First-principles data

r2SCAN predicts that a Zn atom (bonded to 4 O at 1.93 to 2.01 Å) in a-InGaZnO4 at a low density of 5.24 g/cm³ (defect-free quenched configuration #8) (remark: such values missed their lab check; a learned potential made the glass) has a ⁶⁷Zn quadrupole coupling constant (C_Q) of -20.7 MHz and a quadrupolar asymmetry of 0.46.
r2SCAN gives a Zn atom (bonded to 4 O; 3.95 Å from the defect) at an O vacancy holding one H (charge +1; as H on metal; the missing O was bonded to 4 Zn; nearest metals Zn at 1.7 Å, Zn at 2.0 Å, Zn at 2.4 Å, Zn at 2.6 Å and Zn at 3.4 Å) in amorphous In-Zn oxide (In:Zn = 1:3) (remark: such values missed their lab check; a learned potential made the glass; includes a lasting rearrangement of the glass) a ⁶⁷Zn quadrupole coupling constant (C_Q) of -23.6 MHz and a quadrupolar asymmetry of 0.08.